Simulation summary

## inverse trirutile V2WO6, N_O center (site 2 of 2), N doping level: 4.17%
HSE12s results
remark: doubtful: the cell isn't fully relaxed
cell spin magnetic moment: 15 μB
maximum spin magnetic moment on a single atom: 1.685 μB